Simulation summary

| Formula | System | Functional | Remark | one-third of the trace of the ¹⁷O hyperfine tensor [MHz] | ¹⁷O hyperfine tensor eigenvalue closest to zero [MHz] | Intermediate-magnitude ¹⁷O A-tensor principal component [MHz] | Largest-magnitude ¹⁷O A-tensor principal component [MHz] |
|---|---|---|---|---|---|---|---|
| amorphous indium gallium zinc oxide with an atomic ratio of In:Ga:Zn = 2:1:3 | O atom (neighbours Ga at 1.86 Å (which has 3 O), Ga at 1.88 Å (4 O), In at 2.13 Å (5 O), In at 2.49 Å (5 O); 3.24 Å from the defect) at an O vacancy holding one H (charge 0; as H on metal; the missing O was bonded to 1 In and 3 Zn; nearest metals Zn at 1.9 Å, Zn at 2.2 Å, In at 2.2 Å, Zn at 2.4 Å and Zn at 3.2 Å) | r2SCAN | not checked against measurements; a learned potential made the glass; it may ionize in a larger cell; this form is never the stable one in HSE06 | -77.0 | -68.4 | -68.6 | -94.0 |